Simulation summary

Task: estimate the r2SCAN meta-GGA result for orthorhombic Ni2PtSi [#69].
Answer: shortest Ni–Si bond length 2.31 Å and shortest Pt–Si bond length 2.45 Å